A Ga atom (neighbours O at 1.81, 1.84 and 1.92 Å; nearest metal In at 2.99 Å; 1.82 Å from the defect) with the most spin in its sphere at an O vacancy (charge +1; the missing O was bonded to 2 Ga and 1 Zn; nearest metals Ga at 1.8 Å, Ga at 1.8 Å, Zn at 2.2 Å, Ga at 3.2 Å and In at 3.4 Å) in a-InGaZnO4 at a low density of 5.24 g/cm³ was studied in r2SCAN meta-GGA (remark: not checked against measurements; a learned potential made the glass; this method's Ga and In couplings were 30 to 70% too small in two measured radicals; the isotropic part lacks core polarization; this form is never the stable one in HSE06), where its isotropic ⁶⁹Ga hyperfine coupling equals 1230 MHz, its principal ⁶⁹Ga hyperfine value (smallest in size) equals 1175 MHz, its principal ⁶⁹Ga hyperfine value (middle in size) equals 1181 MHz and its principal ⁶⁹Ga hyperfine value (largest in size) equals 1336 MHz.
Within r2SCAN meta-GGA, a Ga atom (neighbours O at 1.89, 1.90 and 1.99 Å; nearest metal Ga at 2.97 Å; 1.96 Å from the defect) with the most spin in its sphere at an O vacancy holding one H (charge 0; as H on metal; the missing O was bonded to 2 Ga and 1 Zn; nearest metals Ga at 1.9 Å, Ga at 2.0 Å, Zn at 2.3 Å, Ga at 3.2 Å and Ga at 3.3 Å) in amorphous Ga-Zn-O with Ga:Zn = 5:1 (remark: not checked against measurements; a learned potential made the glass; it may ionize in a larger cell; this method's Ga and In couplings were 30 to 70% too small in two measured radicals; the isotropic part lacks core polarization; this form is never the stable one in HSE06) is found to have an isotropic ⁶⁹Ga hyperfine coupling of 4788 MHz, a principal ⁶⁹Ga hyperfine value (smallest in size) of 4706 MHz, a principal ⁶⁹Ga hyperfine value (middle in size) of 4707 MHz and a principal ⁶⁹Ga hyperfine value (largest in size) of 4951 MHz.